| formula | symmetry | case | theory | remark | result |
|---|---|---|---|---|---|
| a single Cu adatom on Ru(0001) with Zn in a quarter of its top layer | - | - | transition-state theory on PBEsol | not checked against measurements; the added element's arrangement is assumed | hopping rate per path in the easiest direction at 25 °C 2e+06 s⁻¹; hopping rate per path in the easiest direction at 100 °C 3.1e+07 s⁻¹; hopping rate per path in the easiest direction at 250 °C 7.1e+08 s⁻¹; hopping rate per path in the easiest direction at 400 °C 4e+09 s⁻¹ |
| (Mg, Si)-codoped w-AlN with Mg on 8.33% and Si on 8.33% of cation sites | - | (0001) film at -1% biaxial strain, one quasi-random Al40Mg4Si4N48 cell, single domain | PBEsol | not checked against measurements | elastic tensor component C11 380 GPa; elastic tensor component C12 146 GPa; elastic tensor component C13 107 GPa; elastic tensor component C33 361 GPa; elastic tensor component C44 102 GPa |
| o-HfO₂ | Pca2₁, No. 29 | C substitutional on O, charge -1, spin 1/2, on the O site with 4 Hf at a mean 2.18 Å, about C1 symmetry, nucleus: Hf with 6 O at 2.05 to 2.26 Å and 1 C at 2.13 Å, 2.13 Å from the atom with the most spin | r2SCAN on HSE06 geometries | the electron may be partly the host's own; the isotropic part lacks core polarization | A_iso(¹⁷⁷Hf) 1.77 MHz; axial hyperfine constant b of hafnium-177 with A∥ = a + 2b 2.59 MHz |
| BN | F4̄3m, No. 216 | Sn substitutional on B | r2SCAN | - | QTAIM charge of the Sn atom with the defect in the +1 charge state 2.23 e |
| dissociative electron attachment to gas-phase RuH(CO)₃ yielding Ru(CO)₃⁻ + H | - | - | ωB97M-V//ωB97X-D3(BJ) | not checked against measurements; unsure, as CCSD(T) disagrees | thermochemical threshold at 0 K 1.20 eV |
| gas-phase dissociative electron attachment e⁻ + WCp2H → WCp2 + H⁻ | - | - | B2GP-PLYP-D3(BJ)//ωB97X-D3(BJ) | not checked against measurements | thermochemical threshold at 0 K 2.54 eV |
| F occupying the oxygen site in amorphous 1:3:2 In-Ga-Zn oxide | - | at an O site originally bonded to Ga at 1.85 Å, In at 2.06 Å, In at 2.12 Å, Zn at 2.47 Å | HISS | a learned potential made the glass; not checked against measurements; one site in one model; the ion has left its site, so it's more like an interstitial near a neutral vacancy | transition level (-/+) below E_c -0.10 eV |
| bare Si(100) in the p(2×2) buckled-dimer reconstruction | - | Hf atom (bonded to 4 I, and to 2 Si of the surface) of intact adsorbed HfI4, coverage 0.85 per nm² | PBEsol ΔSCF on r2SCAN+rVV10 geometries | its lab check passed, but had no case like this; its calibration, in a metal, may not carry over; less sure, as electrons probably drifted into a level that the hole pulls down; less sure for a transition metal in a compound | Hf 4f7/2 binding energy (referenced to the vacuum level of the adsorbate-free surface, calibrated to one measured line) 20.68 eV |
| crystalline InGaZnO₄ (R3m) at a substitutional W doping level of 1.4×10²¹/cm³ (Zn-site fraction 11.1%) | - | crystal with Ga and Zn in separate layers, periodic array of neutral dopants, at the undoped r2SCAN lattice, site symmetry m | r2SCAN | not checked against measurements | net magnetic moment per dopant 2.05 μB; mean Δa/a_0 (free cell) 0.648 %; c-axis lattice strain upon cell relaxation 0.857 %; eigenstrain perpendicular to the c axis 0.543 %; Δa/a per unit doping concentration 4.75 Å³; calculated band gap change due to dopant-induced lattice strain alone -0.080 eV |
| interstitial C at the metastable form of the coincidence interface of Al3Sc(111) with N-terminated wurtzite AlN(000-1) | - | one solute atom per 1.16 nm², matched at 4:13 surface cells, rotated by 13.9°, AlN strained by 3.2% and 3.2% | RPBE | the same calculation in r2SCAN missed its lab check; an idealized interface, with no sites tried inside the AlN; the clean interface may be only metastable; the conductor would break within itself first; the fracture surfaces are metastable; includes a transfer of charge that parted faces wouldn't have | effect of solute on work of separation, per solute atom, Rice-Wang (positive = cohesion-enhancing, negative = embrittling), AlN-side fracture surface carrying the solute -0.96 eV |
| WSi₂ | I4/mmm, No. 139 | W randomly substituted for Si, 5.8 per 100 lattice sites, or 9% of the Si sites | PBEsol | - | rms displacement u_rms of atoms from their lattice sites 0.13 Å; largest principal strain against the perfect crystal at equal volume (in any cell, uncertain by up to 2 points) 1.3 % |
| β-Ga₂O₃ (010) surface without adsorbates | - | surface O atom (bonded to 4 Ga; 1.7 Å below the surface's top heavy atom; one of 4 alike) | r2SCAN on r2SCAN+rVV10 geometries | the surface is metastable, as it has a lower form | O Bader charge (ground state) -1.30 e; Bader charge of O with the core hole (hole charge included) -0.81 e |